Computed values

[r²SCAN+rVV10] N-adatom 2×2 surface of AlN(0001), covered with H, reaction GeH4(g) + H* → GeH3* + H2(g) (exchange with a surface group; the molecule's H atom bonds to the surface group's H atom, and the rest of the molecule stays on the surface) at a surface N adatom, lateral cell area of 1.00 nm²: Bader charge of the reacting N atom at the transition state = -2.23 e, Bader charge of the reacting Ge atom at the transition state = 1.39 e
[r²SCAN+rVV10] bare Nb(110), reaction N2H4 → NHNH2* + H* (dissociative adsorption), 1.23 nm² cell: Bader charge of the reacting N atom at the transition state = -0.84 e, Bader charge of the reacting H atom at the transition state = 0.02 e